TM run on Ta3W (R-3m), (0001) surface, 5.6 Å film finished: work function = 3.84 eV
hybrid DFT (HSE06) run on monoclinic Al7P2As5 (Cm, no. 8), point defect V_As (q = 0) (site 3 of 5), 42-atom supercell, elemental reference states (remark: doubtful: it includes the strain energy of another functional's geometry) finished: defect formation energy = 4.46 eV
DFT (PBEsol) run on cubic PuRh3 (Pm-3m, no. 221), point defect Pu_Rh (q = 0), Pu-rich limit, 32-atom supercell (remark: doubtful: the cells may be in different spin or electronic states, so their differences needn't come from the stated change) finished: defect formation energy = -8.63 eV
hybrid DFT (HSE06) run on orthorhombic Ti6AuGa5 (001) (Immm, no. 71), 5.9 Å thick layer finished: work function = 4.04 eV
vdW-DF2 run on tetragonal BaCuBiAs (100) (P4/nmm, no. 129), 10.9 Å thick layer (remark: doubtful: it includes the strain energy of another functional's geometry) finished: surface energy = 0.39 J/m²
hybrid DFT (HSE06) run on Rh3CuGa4 (I4/mmm), (100) surface, 10.1 Å film finished: work function = 4.75 eV
DFT (r2SCAN) run on tetragonal CsF2 (I4/mmm, no. 139), point defect Cs_i (q = 0), 30 atoms/cell finished: net spin moment of the cell = 1 μB, largest spin moment on one atom = 0.473 μB
HSEsol run on Zr3Fe (Cmcm), (100) surface, 4.9 Å film finished: calculated band gap = 0.00 eV
DFT (PBEsol) run on orthorhombic Mo2IrRh5 (Amm2, no. 38) finished: density of states within about 0.4 eV of the Fermi level = 0.764 states/eV per atom
HISS run on rhombohedral SnGe3 (10-10) (R-3, no. 148), 9.0 Å thick layer finished: calculated band gap = 0.00 eV
SevenNet-l3i5 (machine-learned potential) run on In5N2P3 (Cm), (010) surface, 5.8 Å film finished: surface energy = 0.65 J/m²
DFT (r2SCAN) run on monoclinic Ga6N3P2As (Pm, no. 6), point defect V_N (q = 0) (site 3 of 3), 24 atoms/cell finished: density of states within about 0.4 eV of the Fermi level = 0.130 states/eV per atom